Formula & Symmetry & Functional & Remark & Energy of mixing from LaAu4 and LaAg4 in the I4/mmm structure [meV/atom] \\
\hline
AuAg3La & Imm2, #44 & mBEEF & doubtful: the cell and its end members may not have kept one structure & -26.24 \\